Q: What does vdW-DF3-opt2 give for Ti<sub>2</sub>VMoC<sub>4</sub> [R3m, rhombohedral]?
A: The DOS near E<sub>F</sub> (about ±0.4 eV) is 0.437 states/eV per atom.

Task: estimate the optB88-vdW result for Zr<sub>3</sub>Au<sub>2</sub>In [P4/mmm, tetragonal].
Answer: DOS near E<sub>F</sub> (about ±0.4 eV) 0.902 states/eV per atom

Q: What does TM give for Ti<sub>5</sub>NbAl<sub>6</sub> [Immm, orthorhombic]?
A: The DOS near E<sub>F</sub> (about ±0.4 eV) is 0.783 states/eV per atom.

Task: estimate the HSE result for Ca<sub>2</sub>Rh<sub>3</sub>As [R-3m, rhombohedral].
Answer: DOS near E<sub>F</sub> (about ±0.4 eV) 0.377 states/eV per atom

Q: What does optB88-vdW give for a selenium atom occupying a tellurium lattice site (site 1 of 4) in Pt<sub>5</sub>PdTe<sub>12</sub> [C2/m, monoclinic] (1/24 substitution)?
A: The DOS near E<sub>F</sub> (about ±0.4 eV) is 0.388 states/eV per atom.

Task: estimate the HSE result for ordered In<sub>0.75</sub>Ga<sub>0.25</sub>As [Pm-3m, cubic].
Answer: DOS near E<sub>F</sub> (about ±0.4 eV) 0.433 states/eV per atom

Q: What does GGA-PBEsol give for a silicon atom occupying an arsenic lattice site in U<sub>2</sub>AsN<sub>2</sub> [P-3m1, trigonal] (25% Si doping)?
A: The DOS near E<sub>F</sub> (about ±0.4 eV) is 1.670 states/eV per atom, the spin polarization around the Fermi energy is 51.57 %, the net magnetic moment of the simulation cell (spin only) is 9.691 μ_B and the highest spin magnetic moment among all atomic sites is 1.003 μ_B.

Q: What does rVV10 give for a neutral vacant antimony site (site 2 of 4) in Sb<sub>8</sub>Te<sub>3</sub> [C2/m, monoclinic] (33-atom simulation cell)?
A: The DOS near E<sub>F</sub> (about ±0.4 eV) is 0.325 states/eV per atom.

Q: What does r²SCAN give for Sc<sub>5</sub>ZrAg<sub>4</sub> [P4/mmm, tetragonal]?
A: The DOS near E<sub>F</sub> (about ±0.4 eV) is 0.954 states/eV per atom.

Q: What does r²SCAN give for a zirconium atom occupying a tantalum lattice site (site 2 of 3) in Ta<sub>3</sub>Nb<sub>3</sub>W<sub>2</sub>C<sub>4</sub> [P3m1, trigonal] (1/12 substitution)?
A: The DOS near E<sub>F</sub> (about ±0.4 eV) is 0.362 states/eV per atom.

Q: What does r²SCAN give for a neutral germanium-on-palladium antisite in SrPdRhGe<sub>2</sub> [P4/nmm, tetragonal] (30-atom simulation cell)?
A: The DOS near E<sub>F</sub> (about ±0.4 eV) is 0.357 states/eV per atom.

Task: estimate the HSE12s result for Ca substituting for Sn in NiAs-type IrSn [P63/mmc] (6.25% Ca) (remark: doubtful: differences from other cells or methods may come from unequal k-meshes, smearings or other settings).
Answer: DOS near E<sub>F</sub> (about ±0.4 eV) 0.308 states/eV per atom

Task: estimate the HSE result for a neutral vacant gold site (site 1 of 4) in AuInSn [Cm, monoclinic] (36-atom simulation cell).
Answer: DOS near E<sub>F</sub> (about ±0.4 eV) 0.348 states/eV per atom

Q: What does r²SCAN give for CoPt [P-1, triclinic]?
A: The DOS near E<sub>F</sub> (about ±0.4 eV) is 0.873 states/eV per atom, the spin polarization around the Fermi energy is -68.39 % and the highest spin magnetic moment among all atomic sites is 2.137 μ_B.
Measurements on CoPt (CuAuI type, P4/mmm) find an ordered moment of 1.6 μB (for Co, ordered).

Task: estimate the GGA-PBEsol result for a zinc atom occupying a palladium lattice site (11-fold site) in Pd<sub>5</sub>AuAs [P4/mmm, tetragonal] (1/20 substitution).
Answer: DOS near E<sub>F</sub> (about ±0.4 eV) 0.492 states/eV per atom

Task: estimate the r²SCAN result for a zinc atom occupying a manganese lattice site in Ni2In-type MnCoGe (1/12 substitution).
Answer: DOS near E<sub>F</sub> (about ±0.4 eV) 0.482 states/eV per atom, spin polarization around the Fermi energy -13.80 %, net magnetic moment of the simulation cell (spin only) 47.55 μ_B and highest spin magnetic moment among all atomic sites 3.662 μ_B

Task: estimate the optB88-vdW result for Ti<sub>5</sub>MoBi<sub>2</sub> [I4/mmm, tetragonal].
Answer: DOS near E<sub>F</sub> (about ±0.4 eV) 0.951 states/eV per atom

Task: estimate the MS2 result for V<sub>2</sub>W<sub>5</sub>C<sub>2</sub>N<sub>5</sub> [P3m1, trigonal].
Answer: DOS near E<sub>F</sub> (about ±0.4 eV) 0.322 states/eV per atom

Task: estimate the HSE result for WMo<sub>2</sub>Pt [Amm2, orthorhombic].
Answer: DOS near E<sub>F</sub> (about ±0.4 eV) 0.607 states/eV per atom

Task: estimate the r²SCAN result for a neutral vacant barium site in Ba<sub>2</sub>Au<sub>5</sub>Ge<sub>3</sub> [P-4m2, tetragonal] (30-atom simulation cell).
Answer: DOS near E<sub>F</sub> (about ±0.4 eV) 0.343 states/eV per atom

Task: estimate the HSE result for a neutral nickel-on-cobalt antisite in Co<sub>4</sub>NiSi<sub>5</sub> [P4/m, tetragonal] (30-atom simulation cell).
Answer: DOS near E<sub>F</sub> (about ±0.4 eV) 0.212 states/eV per atom, spin polarization around the Fermi energy -25.10 %, net magnetic moment of the simulation cell (spin only) 7.959 μ_B and highest spin magnetic moment among all atomic sites 1.114 μ_B

Q: What does r2SCAN+SOC give for Rb<sub>3</sub>As<sub>2</sub> [C2/c, monoclinic]?
A: The DOS near E<sub>F</sub> (about ±0.4 eV) is 0.837 states/eV per atom.

Q: What does r2SCAN+D3(BJ) give for Ru<sub>2</sub>PtAg [Cm, monoclinic]?
A: The DOS near E<sub>F</sub> (about ±0.4 eV) is 0.827 states/eV per atom.

Task: estimate the r²SCAN result for a bismuth atom occupying an antimony lattice site in LaRhNiSnSb [Cmme, orthorhombic] (1/6 substitution).
Answer: DOS near E<sub>F</sub> (about ±0.4 eV) 0.563 states/eV per atom

Q: What does v2-sregTM give for a lutetium atom occupying a scandium lattice site in ScNi<sub>2</sub>Ag [P4/mmm, tetragonal] (25% Lu doping) (remark: doubtful: differences from other cells or methods may come from unequal k-meshes, smearings or other settings)?
A: The DOS near E<sub>F</sub> (about ±0.4 eV) is 0.420 states/eV per atom.

Task: estimate the r²SCAN result for Si substituting for Ga (7-fold site) in Y3Cu2Ga7 [C2/m] (1 in 21).
Answer: DOS near E<sub>F</sub> (about ±0.4 eV) 0.277 states/eV per atom

Q: What does r2SCAN+SOC give for Sc<sub>5</sub>Pt<sub>4</sub>Sn [P4/mmm, tetragonal]?
A: The DOS near E<sub>F</sub> (about ±0.4 eV) is 0.588 states/eV per atom.

Q: What does DFT-LDA give for a silicon atom occupying a germanium lattice site (site 3 of 5) in Ti<sub>4</sub>ZnGe<sub>7</sub> [I-4m2, tetragonal] (7.14% Si doping)?
A: The DOS near E<sub>F</sub> (about ±0.4 eV) is 0.393 states/eV per atom.

Task: estimate the r2SCAN+D3(BJ)-ATM result for BaMg<sub>2</sub>AgGa [I4mm, tetragonal].
Answer: DOS near E<sub>F</sub> (about ±0.4 eV) 0.593 states/eV per atom

Task: estimate the HSE result for Ni5Pt3Sn8 [C2/m].
Answer: DOS near E<sub>F</sub> (about ±0.4 eV) 0.313 states/eV per atom

Q: What does GGA-PBEsol give for a neutral Fe monovacancy (VFe) in Cu₃Fe₄O₁₂Tm [Im3̄] (40-site supercell)?
A: The DOS near E<sub>F</sub> (about ±0.4 eV) is 0.681 states/eV per atom, the spin polarization around the Fermi energy is -57.18 %, the net magnetic moment of the simulation cell (spin only) is 14.94 μ_B and the highest spin magnetic moment among all atomic sites is 1.746 μ_B.

Task: estimate the optB86b-vdW result for Ga substituting for Si in CeMo2CSi2 [P4/mmm] (1 in 8).
Answer: DOS near E<sub>F</sub> (about ±0.4 eV) 1.447 states/eV per atom